Compound & Case & Functional & Remark & Infrared intensity (per cell, field normal to the surface) [km/mol] \\
\hline
otherwise H-covered Ge(110) & band of the rock of SiH2 bonded to C and Ge (mixed with the rock of CH3 bonded to Si; one mode per cell) at the reacting site after the step SiH3CH3(g) → SiH2CH3* + H* (at two bonded surface atoms (bare Ge and bare Ge)), 1.4 nm² cell & r2SCAN+rVV10 & not checked against measurements; this method's intensities are noisy on Si and Ge, and weak ones by twofold or more; the product may have lower forms & 0.1 \\
SiO$_2$(101) (α-cristobalite, 4.9 single silanols/nm²) & band of the rock of CH2 bonded to C and N (mixed with the rock of CH3 bonded to C; the lower in wavenumber of 2 such; 2 modes per cell) at the reacting site after the step O-H* + Hf(NEtMe)4 → O-Hf(NEtMe)3* + HNEtMe, slab model with a cell area of 1.6 nm² & rev-vdW-DF2 & not checked against measurements; the product may have lower forms & 1.1 \\
clean, 2×1-reconstructed (001) face of silicon & band of the symmetric B-H stretch of BH2 bonded to two Ge (one mode per cell) at the reacting site after the step BH3(g) → BH2* + H* (at the two atoms of one dimer (bare Ge and bare Ge)), slab model with a cell area of 2.4 nm² & r2SCAN+rVV10 & not checked against measurements; this method's intensities are noisy on Si and Ge, and weak ones by twofold or more; the product may have lower forms & 19 \\
β-Si3N4(0001) with 6.0 Si-H and 6.0 NH per nm² & band of the Si-H stretch of SiH bonded to three N (9 modes per cell), slab model with a cell area of 1.5 nm² & DFT (PBEsol) & not checked against measurements & 260 \\